| crystal | space group | functional | reflectance at a wavelength of 450 nm [%] | reflectance at a wavelength of 550 nm [%] | reflectance at a wavelength of 633 nm [%] | reflectance at a wavelength of 650 nm [%] |
|---|---|---|---|---|---|---|
| TaNb2Mn | I4/mmm | DFT-r2SCAN | 57 | 58 | 58 | 59 |
| Sc2Ir6P | Fm-3m | DFT-r2SCAN | 55 | 63 | 57 | 57 |
| Ba4Au3 | R-3m | DFT-r2SCAN | 37 | 35 | 60 | 60 |
| SrCaAgZn | Amm2 | DFT-r2SCAN | 61 | 71 | 67 | 68 |
| Ba2AuSb3 | Fmmm | r2SCAN+rVV10 | 45 | 45 | 47 | 47 |
| LuZn3 | Pnma | DFT-r2SCAN | 57 | 56 | 60 | 61 |
| Mg3Pd2In | P4/mmm | DFT-r2SCAN | 69 | 76 | 80 | 80 |
| Sr3IrIn | Pmmn | DFT-r2SCAN | 50 | 44 | 45 | 46 |
| Ca3Mg7Ga4 | C2/m | DFT-r2SCAN | 64 | 63 | 63 | 64 |
| La4Rh3Au | Pmm2 | DFT-r2SCAN | 52 | 55 | 55 | 55 |
| Ca3Ni2Si4 | C2/m | DFT-r2SCAN | 38 | 50 | 51 | 51 |
| CrPdPt2 | P4/mmm | DFT-r2SCAN | 59 | 63 | 65 | 66 |
| Sr6PS2Br3 | C2/m | r2SCAN+rVV10 | 11 | 5 | 1 | 1 |
| CaPt3As | I4mm | DFT-r2SCAN | 55 | 51 | 54 | 55 |
| TiMn2AlC2 | P6_3/mmc | DFT-r2SCAN | 48 | 54 | 53 | 52 |
| YMg4Pt5 | P4/mmm | DFT-r2SCAN | 57 | 66 | 71 | 72 |
| Ti6CN | C2/m | DFT-r2SCAN | 48 | 49 | 51 | 52 |
| ordered CaIn0.5Ga1.5Al2 | P-4m2 | DFT-r2SCAN | 64 | 58 | 59 | 59 |
| PdCu6Ag | P4/mmm | DFT-r2SCAN | 56 | 66 | 71 | 72 |
| Pd2Zn5 | C2/c | DFT-r2SCAN | 49 | 66 | 76 | 77 |
| SrAu3Be | P4/nmm | DFT-r2SCAN | 60 | 64 | 64 | 65 |
| Zr3Ni6Ga2 | Im-3m | DFT-r2SCAN | 57 | 62 | 67 | 67 |
| Hf4CrZn3 | P4/mmm | DFT-r2SCAN | 51 | 53 | 53 | 53 |
| TiTaPt2 | P4/mmm | DFT-r2SCAN | 52 | 58 | 61 | 62 |
| Ca5Ir19P12 | P-62m | DFT-r2SCAN | 45 | 47 | 45 | 45 |
| L10 PdAu | - | DFT-r2SCAN | 50 | 57 | 60 | 61 |
| Ir2CoGa | Fm-3m | DFT-r2SCAN | 53 | 55 | 54 | 54 |
| Ni7Si2Sb | I4/mmm | DFT-r2SCAN | 47 | 57 | 60 | 61 |
| LaIrSb | P-62m | DFT-r2SCAN | 49 | 47 | 42 | 43 |
| Sc4Rh3Al | P4/mmm | DFT-r2SCAN | 36 | 34 | 48 | 50 |
| Mg8IrBi2 | C2/m | DFT-r2SCAN | 57 | 56 | 57 | 57 |
| Hf2ZrO | Pnna | DFT-r2SCAN | 49 | 50 | 50 | 50 |